DFT results

formula; space group; functional; remark; result
ZnTe:As (N_As = 10^18.3 cm⁻³, T_growth = 900 °C, anion share = 0.25); -; VASP (PBEsol); in holes, at the solubility limit; base-10 logarithm of the doping limit per cm³ 20.36
ThSF2; P21/m, no. 11; r2SCAN; -; "average surface energy γ_avg of the Wulff particle 0.47 J m-2; dominant facet family's share of the equilibrium crystal shape (ECS) area 31 %; flatness of the crystal's equilibrium form 1.65; elongation of the Wulff polyhedron 1.02; equilibrium morphology sphericity 0.86; formation energy at a particle size of 5 nm -3.521 eV/atom"